Simulation summary

We ran scalar-relativistic r2SCAN on an isolated pair of neutral C and Cr atoms (lowest electronic state found, head-on collision, by centre-of-mass energy) (remark: not checked against measurements) and found that its distance of closest approach (at 1 eV) is 1.237 Å, its distance of closest approach (at 3 eV) is 1.179 Å, its distance of closest approach (at 10 eV) is 1.056 Å, its distance of closest approach (at 30 eV) is 0.896 Å, its distance of closest approach (at 100 eV) is 0.702 Å and its distance of closest approach (at 300 eV) is 0.522 Å.

We ran scalar-relativistic ωB97M-V on a free pair of neutral cobalt and iodine atoms (lowest electronic state found, head-on collision, by centre-of-mass energy) (remark: not checked against measurements) and found that its distance of closest approach (at 1000 eV) is 0.624 Å and its distance of closest approach (at 3000 eV) is 0.4495 Å.

When a free pair of neutral sodium and zinc atoms (lowest electronic state found, head-on collision, by centre-of-mass energy) is calculated with scalar-relativistic MP2 (remark: not checked against measurements), the distance of closest approach (at 1000 eV) is 0.4328 Å and the distance of closest approach (at 3000 eV) is 0.2852 Å.

When an isolated pair of neutral C and P atoms (lowest electronic state found, head-on collision, by centre-of-mass energy) is calculated with scalar-relativistic CCSD(T) (remark: not checked against measurements), the distance of closest approach (at 1000 eV) is 0.2962 Å and the distance of closest approach (at 3000 eV) is 0.1668 Å.

We ran scalar-relativistic PBE0 on a free pair of neutral scandium and silver atoms (lowest electronic state found, head-on collision, by centre-of-mass energy) (remark: not checked against measurements) and found that its distance of closest approach (at 1 eV) is 1.989 Å, its distance of closest approach (at 3 eV) is 1.833 Å, its distance of closest approach (at 10 eV) is 1.584 Å, its distance of closest approach (at 30 eV) is 1.331 Å, its distance of closest approach (at 100 eV) is 1.050 Å and its distance of closest approach (at 300 eV) is 0.815 Å.

We ran scalar-relativistic MP2 on a free pair of neutral carbon and titanium atoms (lowest electronic state found, head-on collision, by centre-of-mass energy) (remark: not checked against measurements) and found that its distance of closest approach (at 1 eV) is 1.211 Å, its distance of closest approach (at 3 eV) is 1.165 Å, its distance of closest approach (at 10 eV) is 1.058 Å, its distance of closest approach (at 30 eV) is 0.909 Å, its distance of closest approach (at 100 eV) is 0.711 Å and its distance of closest approach (at 300 eV) is 0.523 Å.

When a free pair of neutral cadmium and xenon atoms (lowest electronic state found, head-on collision, by centre-of-mass energy) is calculated with scalar-relativistic PBE0 (remark: not checked against measurements), the distance of closest approach (at 1 eV) is 2.712 Å, the distance of closest approach (at 3 eV) is 2.315 Å, the distance of closest approach (at 10 eV) is 1.913 Å, the distance of closest approach (at 30 eV) is 1.582 Å, the distance of closest approach (at 100 eV) is 1.258 Å and the distance of closest approach (at 300 eV) is 1.000 Å.

When an isolated pair of neutral Ar and Pd atoms (lowest electronic state found, head-on collision, by centre-of-mass energy) is calculated with scalar-relativistic PBE0 (remark: not checked against measurements), the distance of closest approach (at 1 eV) is 1.983 Å, the distance of closest approach (at 3 eV) is 1.791 Å, the distance of closest approach (at 10 eV) is 1.550 Å, the distance of closest approach (at 30 eV) is 1.305 Å, the distance of closest approach (at 100 eV) is 1.028 Å and the distance of closest approach (at 300 eV) is 0.803 Å.